crystal; space group; system; method; remark; ΔEf [eV]
Mo5 Ta1 W2; I4/mmm; point defect Mo_W^0, 32-atom cell, from the pure elements; hybrid DFT (HSE06); doubtful: it includes the strain energy of another functional's geometry; 0.07
CoAgCu4; P4mm; neutral Ag-on-Co antisite, 54-atom cell, from the pure elements; DFT (r2SCAN); -; -0.01
Al1 Mg5 Sc6; Cmmm; point defect V_Sc^0 (next to 2 Al, 6 Mg and 6 Sc), 36-atom cell, from the pure elements; r2SCAN+rVV10; doubtful: it includes the strain energy of another functional's geometry; 1.90
Ir1 O12 Sc6; R-3; point defect Ir_i^0, 38-atom cell, from the pure elements; DFT (r2SCAN); -; 2.07
Br1 F4 K1; I4/mcm; point defect V_F^0, 24-atom cell, from the pure elements; SevenNet-0 (machine-learned potential); doubtful: it relaxed to a cell whose proportions differ from the given one's by over 8%; 1.98
C14 MgIr2; -; point defect V_Ir^0 (12-fold site), 36-atom cell, Ir-rich; rev-vdW-DF2; doubtful: it includes the strain energy of another functional's geometry; 1.02
LaNi6Si4; P-6m2; neutral H interstitial, 33-atom cell, from the pure elements; DFT (r2SCAN); -; 0.56
Mg2Zn2S3Te; P3m1; neutral Mg vacancy (next to 1 S and 3 Te), 32-atom cell, from the pure elements; DFT (PBEsol); -; 1.97
B2 V1 W2; P4/mbm; point defect v_W^0, 30-atom cell, from the pure elements; PET-MAD-S 1.6 (machine-learned potential); -; 2.68
Ag1 Pt7; Fm-3m; point defect Ag_Pt^0 (next to 12 Pt), 32-atom cell, Pt-rich; DFT (PBEsol); -; 0.53
Ba1 Hf4 S8; R-3m; point defect V_S^0 (site 1 of 2), 26-atom cell, from the pure elements; MS-PBEl; doubtful: it includes the strain energy of another functional's geometry; 4.15
Ag2 Cs1 Hf1 Rb1 Se4; P2; point defect V_Ag^0 (site 2 of 2), 36-atom cell, from the pure elements; DFT (PBEsol); -; 1.32
BaSrPBr; R3m; neutral Sr vacancy, 28-atom cell, from the pure elements; PBEsol+D3; doubtful: it includes the strain energy of another functional's geometry; 5.26
Al3 Co2 Ru1; P4/mmm; point defect V_Ru^0, 24-atom cell, from the pure elements; DFT (r2SCAN); -; 1.42
ordered W0.5Mo0.5Si; P4mm; point defect W_Si^0 (next to 2 Mo, 8 Si and 4 W), 32-atom cell, from the pure elements; hybrid DFT (HSE06); doubtful: it includes the strain energy of another functional's geometry; 2.91
Cd1 Ge1 O4 Zn1; Cm; point defect V_Cd^0 (5-fold site), 28-atom cell, from the pure elements; SevenNet-l3i5+D3(BJ) (machine-learned potential); -; 4.03
ordered Fe3Ge0.5Si0.5; P4/mmm; point defect V_Fe^0 (next to 8 Fe, 2 Ge and 2 Si), 32-atom cell, from the pure elements; MACE-MPA-0 (machine-learned potential); -; 1.22
Pd1 Zn2 Zr3; P4/mmm; point defect V_Zn^0, 24-atom cell, from the pure elements; MACE-MPA-0 (machine-learned potential); -; 1.66
Co9 Se8; I4/mmm; point defect V_Se^0 (4-fold site), 34-atom cell, Se-rich; SevenNet-l3i5 (machine-learned potential); -; 3.43
ordered Ta0.5Nb0.5C; P-1; point defect H_i^0, 32-atom cell, from the pure elements; r2SCAN+SOC; doubtful: it includes the strain energy of another functional's geometry; 1.88
Cd2 Mg1 Te3; P3m1; point defect V_Mg^0 (site 1 of 2), 36-atom cell, from the pure elements; PET-OMat-S (machine-learned potential); -; 3.38
In1 La1 Sr2 Te4; P2/m; point defect V_Sr^0 (site 1 of 2), 32-atom cell, from the pure elements; WC; doubtful: it includes the strain energy of another functional's geometry; 4.49
Au2 Pd3 Pt1; P4/mmm; point defect V_Au^0, 24-atom cell, from the pure elements; r2SCAN+SOC; -; 1.29
As5 Au1 Sr8; I-4; point defect As_i^0, 28-atom cell, from the pure elements; DFT (r2SCAN); -; -0.01